First-principles data

1. Cd₂ZnO₂Cl₂ (C2/m): PBEsol atomic volume 17.0 Å³ per atom